Task: estimate the HSE result for oxygen vacancy near the a-HfO₂/a-InGaZn₄O₇ interface (site with 2 Hf and 1 Zn neighbors in amorphous HfO₂, 1.0 Å away from interface 1) (remark: one site in one model; one charge is only metastable; a charge may be bound only by the small cell; this method missed its lab check).
Answer: thermodynamic transition level ε(+1/0) relative to the valence band maximum of amorphous InGaZn₄O₇ 2.64 eV, trap depth below the conduction band of amorphous InGaZn₄O₇, +1/0 transition -0.16 eV, thermodynamic transition level ε(+1/0) relative to the valence band maximum of amorphous HfO₂ 2.37 eV and trap depth below the conduction band of amorphous HfO₂, +1/0 transition 3.19 eV

Task: estimate the r²SCAN result for near-interfacial V_O defect with one N atom added, a-Al₂O₃ on a-InGaZn₄O₇ (6.4 angstroms inside the InGaZn₄O₇ (amorphous) from interface 1) (remark: one site in one model; a metastable level in HSE06; the glass itself may hold the carrier; includes a wider rearrangement of the stack; the same calculation in HSE06 missed its lab check).
Answer: thermodynamic transition level ε(+1/0) relative to the valence band maximum of amorphous InGaZn₄O₇ 0.82 eV